Simulation summary

- CaRhBi2(100) surface (space group P4/nmm, tetragonal), 6.8 Å film: r2SCAN surface energy 0.69 J/m2
- Nb4W3Mo4 (space group C2/m), (110) surface, 4.4 Å film: r2SCAN+SOC density of states within about 0.2 eV of the Fermi level 1.071 states/eV per atom
- MgFe6Ge4, (0001) film, about 13 Å thick (on the ordered crystal's own axes), with Sn for the outermost Ge: HSE06 density of states within about 0.2 eV of the Fermi level 0.307 states/eV per atom, spin polarisation near the Fermi level 3.44 %, largest spin moment on one atom 2.956 μB
- CoFe3PtNi3 (space group Cm, monoclinic): PBEsol net moment 1.47 μB/atom
- SrMn2Sb2 (space group P-3m1, trigonal), Te_Sb, 1 in 12: PBEsol substitution energy -0.35 eV
- NbRu3Ni2Al4(010) surface (space group Amm2, orthorhombic), 8.4 Å film: HISS density of states within about 0.2 eV of the Fermi level 0.352 states/eV per atom
- Pd8In(110) surface (space group I4/mmm, tetragonal), 11.8 Å film: HSE06 work function 4.97 eV
- ε-Fe, Zr_Fe, 1 in 36: PBEsol (remark: doubtful: the cells may be in different spin or electronic states, so their differences needn't come from the stated change) net spin moment of the cell 1.466 μB